Simulation summary

crystal & space group & case & method & result \\
\hline
Ir₇Pt & Fm-3m & (111) surface & DFT (r2SCAN) & surface energy 2.36 J/m² \\
InSiO₃ & P-31m & - & r²SCAN (on a learned potential's structures, which DFT didn't relax again where its forces were small, with any size correction from that potential's own relaxations) & interstitial Cu migration barrier along the lowest-energy path 0.257 eV \\
Rh₂TaGa & Fm-3m & (110) surface & DFT (r2SCAN) & workfunction 4.64 eV \\
Zn₃BeS₄ & R3m & Agᵢ & r²SCAN, against HSE06's band edges & donor CTL below the CB minimum 0.81 eV; depth of the defect's deepest level from the nearer band edge 0.81 eV \\
Sc₅Si₃ & P6₃/mcm & - & DFT (r2SCAN) & Wulff shape elongation 1; Wulff shape flatness 1.237; Wulff area fraction of the main facet family 27 %; Wulff-shape surface energy Σγ_hkl A_hkl/ΣA_hkl 1.56 J/m²; energy of formation for a particle 5 nanometres in size -0.572 eV atom⁻¹; sphericity of the Wulff shape 0.97 \\
CuMnHfSe₄ & Imma & - & DFT (r2SCAN) & mean atomic volume 22.2 Å3/atom \\
Nb7Ru6B8 & P6/m & (20-21) surface & DFT (r2SCAN) & surface energy 3.07 J/m² \\
Cu₂SnTe₃ & Imm2 & (112) surface & r²SCAN+rVV10 & surface energy 0.49 J/m² \\